First-principles data

formula; space group; functional; magnetic moment per atom [μB/atom]
luzonite-type Ga0.75Al0.25As; -; r2SCAN; 0.00
YRe2Si2; I4/mmm, No. 139; r2SCAN; 0.00